DFT results

Formula	Space group	System	Functional	Remark	Result
3C-silicon carbide	F4̄3m	substitutional Co impurity at the Si site (Co_Si), spin state with total moment 0 μB for defect charge +1 and 1 μB for defect charge 0	HSE06 hybrid DFT	a lower electronic state was found; such barriers missed their lab check, and real ones can be far lower	Marcus-theory energy barrier to electron capture, initial charge +1 0.43 eV; ΔE_b for hole capture, q = 0 (classical, from potential energy curves along the configuration coordinate) 0.17 eV; E_b (Marcus), hole capture, q = 0 0.19 eV
monoclinic hafnia	P2₁/c	W-H pair (W_Hf–Hᵢ), spin state with total moment 0 μB for defect charge +3 and 1 μB for defect charge +2	HSE06 hybrid DFT	the pair isn't bound at some charges; such barriers missed their lab check, and real ones can be far lower	Marcus-theory energy barrier to electron capture, initial charge +3 1.29 eV
Si (silicon)	-	Ge-Zn pair (Ge_Si–Zn_Si), spin state with total moment 2 μB for defect charge 0 and 1 μB for defect charge -1	HISS	the spin is unsure; such barriers missed their lab check, and real ones can be far lower	Marcus-theory energy barrier to electron capture, initial charge 0 0.97 eV; E_b (Marcus), hole capture, q = -1 0.11 eV
InGaZnO₄ (IGZO)	P2/m	Li-Li pair (Li_Zn–Li_Zn), ordered cation arrangement, net magnetization 1 μB (q = +1), 0 μB (q = 0)	DD-r²SCAN	from an extrapolated curve; such barriers missed their lab check, and real ones can be far lower	Marcus-theory energy barrier to electron capture, initial charge +1 0.47 eV; ΔE_b for hole capture, q = 0 (classical, from potential energy curves along the configuration coordinate) 0.02 eV; E_b (Marcus), hole capture, q = 0 0.02 eV